First-principles data

Task: estimate the harmonic transition-state theory on r2SCAN+rVV10//rev-vdW-DF2 result for CH₂CO(a) → CH₂(a) + CO(a) at the Si-terminated CoSi₂(111) surface (remark: the same calculation in rev-vdW-DF2 missed its lab check on barriers).
Answer: lg(k_fwd/s⁻¹) at 200 °C 1.9, lg(k_fwd/s⁻¹) at 300 °C 4.0, lg(k_fwd/s⁻¹) at 400 °C 5.5, log10(k_rev/s⁻¹) at 300 °C, per site at unit coverages 0.8 and log₁₀ of the surface reaction probability per collision from the gas phase at 300 °C 0.0

Task: estimate the rev-vdW-DF2 on r2SCAN+rVV10 geometries result for one Kr atom in hydrogenated amorphous carbon (a-C:H) with 36% H (modelled as C96H54) (at one cell's lowest site, centred 2.38 Å from the nearest atom of the undisturbed glass, closest contact Kr to H 2.60 Å) (remark: not checked against measurements; the glass is a bond-switching model).
Answer: solution energy E_sol (gas-phase reference, negative = bound) 0.19 eV

Task: estimate the LDA result for Pca2₁ Hf₀.₅Zr₀.₅O₂ with 6.25% Dy on cation sites, compensated by vacancies on 1.56% of O sites (stress-free, Hf₁₅Zr₁₅Dy₂O₆₃ SQS supercell, one configuration) (remark: not checked against measurements).
Answer: lattice parameter a 5.209 angstrom, b 5.013 angstrom and c-axis lattice parameter 5.043 angstrom

Q: What does r²SCAN give for a Ga atom (bonded to 5 O at 1.88 to 2.03 Å) in a-GaZnO (Ga:Zn = 2:1) (defect-free quenched configuration #2) (remark: such values missed their lab check; a learned potential made the glass)?
A: The C_Q(⁷¹Ga) is -11.9 MHz and the quadrupole asymmetry parameter η is 0.45.

Task: estimate the rev-vdW-DF2//r2SCAN+rVV10 result for the etch step (*Si)2(*SiF)GeF + F2(g) → (*Si)(*SiF)GeF2 + *SiF (F2 breaking the Ge-Si back bond) on Si0.5Ge0.5(100)-(2×1), with one F on each dimer atom (at a site where one Ge atom starts bonded to F at 1.74, Si at 2.40, Si at 2.41, Si at 2.46 Å, 1.22 nm² cell) (remark: not checked against measurements; one random arrangement of the alloy).
Answer: energy of reaction, separated reactants to product -6.08 eV

Q: What does rev-vdW-DF2//r2SCAN+rVV10 give for the reaction O-H* + Hf(MeCp)2Me2 → O-Hf(MeCp)2Me* + CH4 (Hf(MeCp)2Me2 = dimethylbis(methylcyclopentadienyl)hafnium) on amorphous HfO2 with 6.7 OH per nm² (1.19 nm² cell) (remark: r2SCAN+rVV10 missed its lab check on barriers; a higher saddle may lie on the way; an approximate top, which may be no true saddle; crowded by its periodic images; one patch of a glass that a learned potential made)?
A: The activation barrier relative to the adsorbed state is 0.87 eV.

Q: What does r²SCAN give for a Zn atom (bonded to 4 O; 2.76 Å from the defect) at an O vacancy (charge +2; the missing O was bonded to 1 In, 1 Ga and 1 Zn; nearest metals In at 2.2 Å, Ga at 2.4 Å, Zn at 2.7 Å, Zn at 2.8 Å and In at 3.2 Å) in amorphous form of InGaZnO₄ (remark: such values missed their lab check; a learned potential made the glass)?
A: The ⁶⁷Zn C_Q is 19.2 MHz and the quadrupole asymmetry parameter η is 0.58.

Task: estimate the transition-state theory on ωB97M-V//r2SCAN+rVV10 result for the reaction O-[C4H12NSi]* + Mo(NtBu)2(NMe2)2 → O-Mo(NtBu)2(NMe2)* + [C4H12NSi]NMe2 (Mo(NtBu)2(NMe2)2 = bis(tert-butylimido)bis(dimethylamido)molybdenum) at a full inhibitor layer of bis(dimethylamino)dimethylsilane (bound by SiMe2(NMe2)2 + H* → SiC4H12N* + C2H7N; 2.1 per nm²), less one molecule per cell, on a-SiO₂ (4.1 OH/nm²) (surface cell area 1.45 nm², p = 10 Pa) (remark: not checked against measurements; one patch of a glass that a learned potential made; the reference layer relaxed to a lower form; the slab has a lower form; with estimated vibrations).
Answer: log10 of the net rate per site in s⁻¹ at 150 °C, ignoring competing reactions -14.9, log10 of the net rate per site in s⁻¹ at 250 °C, ignoring competing reactions -13.6 and log10 of the net rate per site in s⁻¹ at 350 °C, ignoring competing reactions -12.7

Task: estimate the PBE0-D3(BJ) on r2SCAN+rVV10 geometries result for one HF molecule in porous low-k organosilicate glass (SiCOH) with two methyl groups per three Si atoms (simulated as Si₂₇C₁₈O₄₅H₅₄) (bottleneck geometry for a single cell: centre to nearest atom of the empty glass 2.18 Å, shortest guest–glass separation H···H 2.25 Å) (remark: not checked against measurements; the glass is a bond-switching model; a lower path may be missing).
Answer: bottleneck energy of the easiest permeation path through the glass, relative to the permeant in vacuum -0.18 eV and ETS − E_min for diffusion (TS: highest point of the easiest path through the glass, min: lowest-energy site) 0.29 eV

Task: estimate the RPBE + Boltzmann transport with electron-phonon scattering result for In₂LiRu (Fm3̄m) (remark: the same calculation in r2SCAN missed its lab check).
Answer: electron-phonon resistivity ρe-ph at T = 295 K 11.9 uOhm cm and electron mean free path λ at 295 K, from the ρλ product and the phonon-limited resistivity 8.66 nm

Task: estimate the r²SCAN result for Si-doped GaN (P63mc, 1.39% of Ga sites substituted, 6.1×10²⁰ cm⁻³) (periodic neutral impurities, r2SCAN lattice of the undoped host) (remark: not checked against measurements).
Answer: average linear lattice strain if the cell were allowed to relax 0.001 %, fractional change in the c lattice constant if the supercell were relaxed 0.056 %, strain normal to the c axis if the cell were allowed to relax -0.026 %, (Δa/a)/N_dopant 0.02 Å³ and calculated bandgap shift caused solely by the dopants' lattice strain -0.003 eV

Task: estimate the r²SCAN result for an O atom (bonded to 1 Ga and 3 Zn; 3.85 Å from the defect) at interstitial H (charge -1; as a hydroxyl; nearest metals Zn at 2.5 Å, Zn at 2.5 Å, Zn at 2.6 Å, Zn at 2.6 Å and Zn at 3.1 Å) in a-GaZnO (Ga:Zn = 1:5) (remark: not checked against measurements; a learned potential made the glass; metals trap two of the electrons, and in HSE06 such forms are almost never as stable as charge +1; includes a lasting rearrangement of the glass; without the cell's charged background, about 0.2 eV higher per unit of positive charge; with the core hole its sign may differ).
Answer: initial-state O 1s binding energy relative to the average for oxygen in the defect-free film 0.39 eV and initial-state O 1s core-level binding energy shift relative to the same atom in the defect-free structure -0.15 eV

Task: estimate the r2SCAN-D4//ωB97X-D3(BJ) result for the gas-phase dissociation Zr(NMe2)(OH) → Zr(NMe2) + OH (remark: not checked against measurements; a ground state's spin is unsure).
Answer: dissociation energy at 0 K 5.50 eV

Q: What does r²SCAN give for a Ga atom (bonded to 4 O; to 5 O without the defect; 2.43 Å from the defect) at an O vacancy (charge 0; the missing O was bonded to 1 In, 2 Ga and 1 Zn; nearest metals Ga at 1.5 Å, In at 1.9 Å, Zn at 2.0 Å, Ga at 2.4 Å and In at 3.2 Å) in amorphous multicomponent oxide with In, Ga and Zn cations in a mole ratio of 2:1:3 (remark: not checked against measurements; a learned potential made the glass; with the core hole its sign may differ)?
A: The initial-state Ga 1s binding energy relative to the average for gallium in the defect-free film is 0.01 eV and the initial-state Ga 1s core-level binding energy shift relative to the same atom in the defect-free structure is 0.10 eV.

Task: estimate the r2SCAN+rVV10 result for the reaction Si-OH + NH3 → Si-NH2 + H2O of one molecule with one Si-OH bond in amorphous SiO2 with one OH group to six Si (modelled as Si36O75H6) (at one 1.62 Å bond picked for a low product, with the attacked Si bonded to 4 O, and the leaving O to 1 H and 1 Si at an angle of 114° to the bond, in the product) (remark: the glass is a bond-switching model).
Answer: net Bader charge of the silicon atom under attack 3.22 e and q_Bader(N of the molecule) -1.60 e

Task: estimate the binary-encounter-Bethe (BEB) theory on Hartree-Fock orbitals with an ωB97M-V threshold result for gaseous NMe2 (name: dimethylaminyl radical) (remark: not checked against measurements; its ionization threshold is unsure).
Answer: total ionisation cross section σ_ion for 70 eV electrons 7.40 Å², total ionisation cross section σ_ion for 100 eV electrons 7.31 Å², total ionisation cross section σ_ion for 200 eV electrons 5.90 Å², total ionisation cross section σ_ion for 500 eV electrons 3.49 Å² and total ionisation cross section σ_ion for 1000 eV electrons 2.12 Å²